Simulation summary

With HSE06 hybrid DFT, we obtain for AgAu2AsS4 (space group I-42m) a calculated smallest valence-to-conduction band gap at the same k-point of 0.305 eV.

With HSE06 hybrid DFT, we obtain for Lu3CuO6 (space group P-1) (+1% uniaxial strain along [100]) a calculated smallest valence-to-conduction band gap at the same k-point of 2.463 eV, a total energy per atom referenced to zero strain of 0.692 meV per atom and a uniaxial stress σ (positive in tension) of 1.785 GPa.